At the transition-state theory on r2SCAN+rVV10 level, the reaction Si3H8(g) → SiH(SiH3)2* + H* (dissociative adsorption) at two neighbouring top atoms (bare Si and bare Si) on otherwise hydrogen-terminated Si(111) surface (1.15 nm² simulation cell) (remark: this method missed its lab check on barriers; a lower path may exist) shows a log10 of the reaction rate per free site in s⁻¹ from the gas at 1 Torr and 400 °C of 2.8, a log10 of the reaction rate per free site in s⁻¹ from the gas at 1 Torr and 600 °C of 2.5, a log10 of the reaction rate per free site in s⁻¹ from the gas at 1 Torr and 800 °C of 2.4, a log10 of the reaction rate per free site in s⁻¹ from the gas at 1 Torr and 1000 °C of 2.3, a log10 k (s⁻¹) for barrier crossing from the adsorbed state, 400 °C of 12.0 and a log10 k (s⁻¹) for barrier crossing from the adsorbed state, 600 °C of 12.1. At the r2SCAN+rVV10 level, perovskite SrZrO3 with 2 Ta for Zr and 1 Sr vacancy in 8 formula units (lowest arrangement found, stress-free, space group P1) (remark: not checked against measurements) shows a greatest distance of any O atom from its ideal site of 0.49 Å. According to HSE06-D3(BJ)//r2SCAN+rVV10, the ligand transfer Cl* + Al(CH3)3 → CH3* + AlCl(CH3)2, which hands CH3 to a top Ga atom (originally bonded to 3 N and 2 Cl) on GaN (0001) slab carrying 0.75 Cl per top Ga (in-plane supercell area: 1.05 nm2) (remark: not checked against measurements; other bonds change too; the polar slab has an unscreened field) has a reaction energy from the separated reactants to the separated products of -0.57 eV and an energy to desorb the gaseous product of 0.60 eV. At the binary-encounter-Bethe (BEB) theory on G0W0 levels//ωB97X-D3(BJ) level, gaseous MgClI (name: chloroiodomagnesium) (remark: this method missed its lab check) shows a peak total electron-impact ionisation cross-section of 11.7 Å².